First-principles data

aqueous cleavage of the Ge-O bond of Ge(SiH₃)₃-OH (a cluster model of SiGe) by OH⁻, 3 further explicit waters, etchant at 1 mol/L, associative path by LC-ωPBE-D3(BJ)/SMD//B3LYP-D4 (remark: this method missed its lab check) → free energy of activation ΔG_act (25 °C, max. rise from reactants or any prior minimum) 33.3 kJ/mol, common logarithm of the transition-state theory (TST) rate per bond per second in 1 molar etchant at 25 °C 7.0
gas-phase dissociative electron attachment e⁻ + Nb(tBu)Cl4 → Nb(tBu)Cl3 + Cl⁻ by r2SCAN-D4//ωB97X-D3(BJ) (remark: not checked against measurements) → 0 K thermochemical limit for the reaction -0.45 eV
the reaction Cu(hfac)(cod)* → Cu(cyclo[CH2CH2CHCHCH2CHCHCH])(hfac)* + H* on Al-terminated θ-CuAl2(001) precovered with 3.8 CH3 per nm², 1.83 nm² cell, cod: 1,5-cyclooctadiene, hfac: hexafluoroacetylacetonate by r2SCAN+rVV10//rev-vdW-DF2 (remark: the same calculation in rev-vdW-DF2 missed its lab check on clean surfaces' barriers; the surface itself rearranges; the search may have missed a lower arrangement of the layer) → apparent activation barrier, referenced to the gas-phase reactant -1.65 eV
amorphous Ga-Zn-O with Ga:Zn = 1:5, Zn atom (bonded to 4 O; to 5 O without the defect; 3.17 Å from the defect) at an O vacancy holding two H (charge +2; as one H on metal and a hydroxyl; the missing O was bonded to 1 Ga and 3 Zn; nearest metals Ga at 1.7 Å, Zn at 2.1 Å, Zn at 2.1 Å, Zn at 2.3 Å and Zn at 3.4 Å) by DFT (r2SCAN) (remark: such values missed their lab check; a learned potential made the glass) → ⁶⁷Zn quadrupole coupling constant (C_Q) -16.2 MHz, quadrupolar asymmetry 0.36
ordered Hf₀.₅Zr₀.₅O₂ (Pc, no. 7), O vacancy defect adjacent to Al incorporated on the Zr sublattice, polar orthorhombic phase, Hf and Zr in alternate (001) planes, charge 0, spin 1/2, on the O site with 2 Hf and 2 Zr at a mean 2.19 Å, about C1 symmetry, nucleus: O with 2 Hf at 2.14 to 2.23 Å and 2 Zr at 2.16 to 2.24 Å, 2.24 Å from the atom with the most spin by hybrid DFT (HSE06) → ¹⁷O principal hyperfine coupling constant (smallest in magnitude) -4.44 MHz, ¹⁷O principal hyperfine coupling constant (middle by magnitude) -5.04 MHz, largest-magnitude principal value of the ¹⁷O hyperfine tensor -15.3 MHz, core spin-polarisation contribution to A_iso(¹⁷O) 1.67 MHz
2H-WSe2 (P63/mmc) with Br on 1.56% of the Se sites (5.0×10²⁰ cm⁻³), bulk layered crystal, periodic array of neutral dopants, at the undoped r2SCAN+rVV10 lattice, no spin-orbit coupling by r2SCAN on r2SCAN+rVV10 geometries (remark: not checked against measurements) → impurity potential seen by electrons 0.02 eV from E_C at a crystal momentum transfer of 1.10 Å⁻¹ (rms matrix element × V_cell) 42 eV Å³
gaseous ScCl3(NCMe), name: (acetonitrile)trichloroscandium by binary-encounter-Bethe (BEB) theory on G0W0 levels//ωB97X-D3(BJ) (remark: not checked against measurements) → maximum total electron ionization cross section σ_max 20.5 Å², incident electron energy at maximum ionization cross section 70 eV
phosphorus–oxygen bond rupture in a cluster model of P2O5–SiO2 glass, PO(OH)₂-OSi(OH)₃, on reaction with HF in aqueous media, 3 further explicit waters, etchant at 1 mol/L, associative path by LC-ωPBE-D3(BJ)/SMD//B3LYP-D4 (remark: this method missed its lab check) → common logarithm of the transition-state theory (TST) rate per bond per second in 1 molar etchant at 25 °C -8.8
nitrogen vacancy with added hydrogen near the interface between Si₃N₄ and (001) silicon, 0.3 Å into the amorphous Si3N4 from interface 1 by TASK (remark: one site in one model; a metastable level in HSE06; the passivant doesn't stay bonded at the defect; the defect moves or rebonds away from this site; includes a wider rearrangement of the stack; the same calculation in HSE06 missed its lab check) → thermodynamic transition level ε(+2/+1) relative to the Si valence band maximum 0.53 eV
WSe₂ (2H polytype, P63/mmc) containing 3.2×10²⁰ Re atoms per cm³ on 2% of its W lattice sites, bulk layered crystal, periodic array of neutral dopants, at the undoped r2SCAN+rVV10 lattice, site symmetry mm2 by r2SCAN+rVV10 (remark: not checked against measurements; another form is close in energy, and other methods may prefer it) → mean NN distance d_NN of Re 2.518 Å, minimum nearest-neighbour distance of Re 2.483 Å, length of the longest bond between rhenium and its nearest neighbours 2.535 Å, displacement of the Re atom from its ideal lattice site 0.16 Å, total magnetization per dopant atom 0.99 μ_B, mean undoped-host bond length at the substitution site 2.533 Å
pristine (112̄0) facet of GaN, reaction B(C2H5)3(g) → B(C2H5)2* + C2H5* (dissociative adsorption; B(C2H5)2 goes to the N atom and C2H5 to the Ga atom) at two bonded surface atoms (bare Ga and bare N), 1.14 nm² cell by r2SCAN+rVV10 (remark: its k-points omit Γ, so the gap may be too wide) → pre-reaction HOMO level of the slab relative to E_vac -6.20 eV, pre-reaction slab LUMO (vs. vacuum) -3.12 eV
α-cristobalite SiO2(101) with 4.9 single silanols per nm², band of the O-H stretch of weakly hydrogen-bonded OH bonded to Si (one mode per cell) at the reacting site after the step O-HfCl3* + H2Se → O-HfCl2(SeH)* + HCl (earlier: HfCl4 binds at O-H and loses Cl as HCl), 1.6 nm² cell by DFT (PBEsol) (remark: not checked against measurements; the product may have lower forms) → I_IR per cell (E ⊥ surface) 260 km/mol
LuAlSi (Cmcm) by r2SCAN + spin-orbit coupling + Boltzmann transport (remark: the same calculation in r2SCAN missed its lab check) → ρ_a(673 K), phonon-limited 26.1 micro-ohm cm, electron-phonon resistivity at 673 K along [010] 64.6 micro-ohm cm, ρ_c(673 K), phonon-limited 33.5 micro-ohm cm, direction-averaged phonon-limited resistivity at 673 K 35.9 micro-ohm cm
Al(acac)Cl adsorbed on Al/Ru-terminated RuAl(110), acac: acetylacetonate by optB88-vdW//rev-vdW-DF2 (remark: the same calculation in rev-vdW-DF2 missed its lab check) → formation energy E_f with respect to solid aluminum and gaseous CH₄, H₂O, HCl and H₂ -0.11 eV
Sc(C₂H₄NO₂)₂(H₂O)₃⁺ (aq), capped octahedral, singlet, ligand bound by 2 amine N and 2 carboxyl O; ligand, in any protonation state: glycinate by ωB97M-V/SMD//B3LYP-D4 with no outer waters → IAO charge on Sc 1.43 e, mean intrinsic atomic orbital charge per glycinate ligand -0.48 e, average IAO charge per water ligand 0.18 e, q_IAO(most positive H) 0.440 e
clean Rh(111), ordered monolayer of the phosphonic acid C11H23O3P (R-PO(OH)2 → RPO3H* + ½ H2, R = undec-10-enyl), 4.6 molecules per nm², 2 per cell by rev-vdW-DF2 (remark: this kind of calculation missed its lab check; such tilts were far too large) → average cant angle of the tails, measured from the surface normal 32 degrees